Task: estimate the r²SCAN result for GdRh₃B (space group Pm3̄m, #221).
Answer: incompressibility 192 GPa

Q: What does r²SCAN give for BaSrIn2 (space group P4/mmm)?
A: The incompressibility is 28 GPa.